formula & case & theory & remark & result \\
\hline
surface-bound C$_2$H$_5$ on silicon-terminated NbSi$_2$(10$\bar{1}$2) & - & RPBE//rev-vdW-DF2 & the same calculation in rev-vdW-DF2 missed its lab check & formation energy (against CH4(g) and H2(g)) 1.24 eV \\
Si-terminated PtSi(011) slab (axes b < a < c) carrying adsorbed SiCl$_2$N(CH$_3$)$_2$ & - & r2SCAN+rVV10//rev-vdW-DF2 & the same calculation in rev-vdW-DF2 missed its lab check & formation energy (against CH4(g), NH3(g), SiH4(g), HCl(g) and H2(g)) -2.07 eV \\
interstitial O in amorphous In-Zn-O with an In/Zn atomic ratio of 1/2 & at a site where it rests at charge 0 as a peroxide ion, with O bonded to Zn at 1.99 Å, In at 2.13 Å, Zn at 2.45 Å, and O bonded to Zn at 2.08 Å, In at 2.30 Å, In at 2.31 Å, Fermi level at the conduction band minimum, against ½O2 & HISS & a learned potential made the glass; not checked against measurements, and a related check on crystals missed; one site in one model & formation energy (charge 0) 0.69 eV \\
Al(Me-amd)Cl adsorbed on Al/Rh-terminated RhAl(110) & Me-amd: N,N'-dimethylacetamidinate & RPBE//rev-vdW-DF2 & the same calculation in rev-vdW-DF2 missed its lab check & formation energy (against Al(s), CH4(g), NH3(g), HCl(g) and H2(g)) 2.51 eV \\